First-principles data

formula & case & functional & remark & result \\
\hline
hydroxylated α-cristobalite SiO2(101) with 4.9 single silanols per nm² & reaction O-H* + SiH3(NSi2H6) → O-SiH3* + disilazane (first ligand exchange), 1.63 nm² cell & r2SCAN+rVV10 & - & d(H–N) at the TS (bond formed) 1.09 Å; d(Si–O) at the TS (bond formed) 2.40 Å; d(O–H) at the TS (bond cleaved) 1.56 Å; d(Si–N) at the TS (bond cleaved) 1.85 Å; lower limit of the transition-state imaginary frequency 175 cm^-1 \\
amorphous Si2N2O with 1.7 NH2, 3.4 OH and 3.4 NH per nm² & reaction aniline → NHPh* + H* (by N-H scission, opening one of the surface's Si-N bonds), 1.18 nm² cell & r2SCAN+rVV10 & one patch of a glass that a learned potential made; the slab has a lower form & dTS(H–N) of the bond formed in the reaction 1.25 Å; dTS(N–Si) of the bond formed in the reaction 2.01 Å; dTS(N–H) of the bond cleaved in the reaction 1.34 Å; dTS(N–Si) of the bond cleaved in the reaction 1.97 Å; TS imaginary frequency (lower bound) 1292 cm^-1 \\
hydroxylated monoclinic ZrO2(-111), with 4.5 bridging OH per nm² & reaction O-Zr(NEtMe)3* + H2O → O-Zr(NEtMe)2(OH)* + HNEtMe (co-reactant's ligand exchange; following O-H* + Zr(NEtMe)4 → O-Zr(NEtMe)3* + HNEtMe; the grafted Zr is bonded to two O of the surface), 1.33 nm² cell & r2SCAN+rVV10 & - & d(H–N) at the TS (bond formed) 1.45 Å; d(Zr–O) at the TS (bond formed) 2.42 Å; d(O–H) at the TS (bond cleaved) 1.12 Å; d(Zr–N) at the TS (bond cleaved) 2.27 Å; lower limit of the transition-state imaginary frequency 492 cm^-1 \\
TiN(100) (clean surface) & reaction pyrrole → NC4H4* + H* (by N-H scission, with the H going to the surface's N), 1.16 nm² cell & r2SCAN+rVV10 & - & dTS(H–N) of the bond formed in the reaction 1.22 Å; dTS(N–H) of the bond cleaved in the reaction 1.37 Å; TS imaginary frequency (lower bound) 892 cm^-1 \\
Si(100)-2×1 fully covered by H–Si–Si–OH dimers with the same orientation along the row & reaction O-H* + SiMe3(NMe2) → O-SiMe3* + HNMe2 (SiMe3(NMe2) = (dimethylamino)trimethylsilane), 1.18 nm² cell & r2SCAN+rVV10 & - & dTS(H–N) of the bond formed in the reaction 1.03 Å; dTS(Si–O) of the bond formed in the reaction 2.25 Å; dTS(O–H) of the bond cleaved in the reaction 1.76 Å; dTS(Si–N) of the bond cleaved in the reaction 1.92 Å; TS imaginary frequency (lower bound) 110 cm^-1; zero-point energy correction to the transition-state energy relative to the separated reactants 0.13 eV \\
amorphous Si3N4 with 4.3 NH2 and 4.3 NH per 100 Å² of surface & reaction N-H* + Hf(NMe2)4 → N-Hf(NMe2)3* + HNMe2 (Hf(NMe2)4 = tetrakis(dimethylamido)hafnium), 1.16 nm² cell & r2SCAN+rVV10 & crowded by its periodic images; one patch of a glass that a learned potential made; the slab has a lower form & dTS(H–N) of the bond formed in the reaction 1.27 Å; dTS(Hf–N) of the bond formed in the reaction 2.56 Å; dTS(N–H) of the bond cleaved in the reaction 1.32 Å; dTS(Hf–N) of the bond cleaved in the reaction 2.33 Å; TS imaginary frequency (lower bound) 873 cm^-1; zero-point energy correction to the transition-state energy relative to the separated reactants 0.06 eV \\
hydroxylated (010) surface of β-Ga2O3 with terminal and bridging OH densities of 5.8 and 5.8 nm⁻², respectively & reaction O-H* + O-Sn(NMe2)3* → (O)2Sn(NMe2)2* + HNMe2 (later ligand exchange; following O-H* + Sn(NMe2)4 → O-Sn(NMe2)3* + HNMe2; the grafted Sn is bonded to one O and one OH of the surface), 1.37 nm² cell & r2SCAN+rVV10 & - & d(H–N) at the TS (bond formed) 1.45 Å; d(Sn–O) at the TS (bond formed) 2.29 Å; d(O–H) at the TS (bond cleaved) 1.12 Å; d(Sn–N) at the TS (bond cleaved) 2.17 Å; lower limit of the transition-state imaginary frequency 400 cm^-1 \\
amorphous HfO2 with 6.7 OH per 100 Å² of surface & reaction C6H6N* + H* → aniline at a full inhibitor layer of aniline (bound by aniline + OH* → C6H6N* + H2O; 4.2 per nm²), 1.19 nm² cell & r2SCAN+rVV10 & an unconfirmed saddle; one patch of a glass that a learned potential made & dTS(H–N) of the bond formed in the reaction 1.56 Å; dTS(O–H) of the bond cleaved in the reaction 1.06 Å; dTS(N–Hf) of the bond cleaved in the reaction 2.28 Å; TS imaginary frequency (lower bound) 82 cm^-1 \\